| Compound | Space group | System | Theory | Remark | Work function [eV] |
|---|---|---|---|---|---|
| Au₆GeBi₂ | P3̄m1 | (101̄0) surface plane, 10.1 Å thin film | HSE12 | - | 4.6 |
| molybdenum dioxide (MoO₂) | - | slab cut parallel to the (110) plane, thickness ≈ 10 Å, S substituted for the outermost O | optB88-vdW | - | 5.1 |
| Nb₂Fe | I4/mmm | (100) surface plane, 7.8 Å thin film | vdW-DF-C09 | doubtful | 3.5 |
| Co₂Pt₂NiAl | - | slab cut parallel to the (010) plane, ~7 Å thick, indexed on the ordered crystal's axes, outermost Al replaced by Cu | HISS | doubtful | 4.5 |
| VNiGe | P2₁/m | (001) surface plane, 13.4 Å thin film | TM | - | 4.5 |
| SrZrPd₂ | P4/mmm | (110) surface plane, 4.8 Å thin film | r²SCAN+SOC | - | 2.9 |
| Sr₃YZn₄ | P4/mmm | (110) surface plane, 5.3 Å thin film | PBEsol | - | 2.8 |
| PdNi₄ | - | slab cut parallel to the (110) plane, around 8 Å thick, {210} surface in the parent cubic setting | LDA | - | 4.4 |
| Sc₄Au₃Sn | R3̄m | (101̄0) surface plane, 4.2 Å thin film | r2SCAN | - | 3.6 |
| Y2Sb | Pnma | (110) surface, 7.6 Å film | SOGGA | - | 3.2 |
| CaMgLa₂ | P4/mmm | (110) surface plane, 11.3 Å thin film | HSE03+SOC | - | 2.9 |
| ordered Hf₂CSi₀.₅Ge₀.₅ | P6̄m2 | (112̄0) surface plane, 8.1 Å thin film | r2SCAN | - | 3.4 |
| BaMg2AgSi | I4mm | (100) surface, 9.1 Å film | vdW-DF2 | - | 3.5 |
| BaAu₃Si | I4mm | (100) surface plane, 4.7 Å thin film | HSEsol+SOC | - | 3.4 |
| RuSn₄ | Ccce | (110) surface plane, 11.0 Å thin film | MS0 | - | 4.3 |
| Zr₂AuAg | P4mm | (110) surface plane, 9.8 Å thin film | r²SCAN+SOC | - | 4.2 |